DFT results

RuBi₂ in Fm3̄m; HSE06; DOS within ~0.2 eV of EF 0.551 states/eV per atom; average Fermi velocity 7.079 10⁵ m/s; energy relative to the C2/m phase 65.77 meV per atom